DFT results

Crystal, Case, Method, Remark, "Disproportionation energy U_eff for 2 D^q → D^(q+1) + D^(q−1), q = -1 [eV]"
"near-interfacial silicon vacancy in a SiO2/Si0.75Ge0.25 heterostructure ((110) orientation, Si0.75Ge0.25 strained in plane to match silicon)", "distance into Si0.75Ge0.25 from interface 2: 4.5 Å, first coordination shell of 1 Ge and 3 Si", TASK, one site in one model; a nearby site is lower; a lower state of another sort isn't counted; a broken-symmetry spin state; the same calculation in HSE06 missed its lab check, 0.46